crystal, case, functional, remark, result
rutile TiO2 with 1 Al for Ti and 1 F for O in 8 formula units, "lowest arrangement found, (001) film at 0% biaxial strain, space group Cm, the ideal rutile cell's axes a ≤ b, single domain at 0 K and fixed strain", r2SCAN+rVV10 with PBEsol's Born charges and ε∞, this method missed its lab check; undoped rutile TiO2 comes out much too soft, "permittivity between fields of ±1 MV/cm (normal to the film) 111; polarization induced by 1 MV/cm (normal to the film, in the stiffer sense) 9.14 μC/cm²; energy density stored at 1 MV/cm (normal to the film, in the stiffer sense) 4.32 J/cm³"
periodic stack of TiO2 and SiO2 (100) layers sharing one rutile lattice, "alternating 7 and 1 cation planes, relaxed to zero stress, space group P2/m, ideal rutile axes, single-domain response at constant strain and 0 K", DFT-PBEsol, the same calculation in r2SCAN+rVV10 missed its lab check; undoped rutile TiO2 comes out much too soft, permittivity between fields of ±1 MV/cm (normal to the layers) 83.3; polarization induced by 1 MV/cm (normal to the layers) 7.29 μC/cm²; energy density stored at 1 MV/cm (normal to the layers) 3.61 J/cm³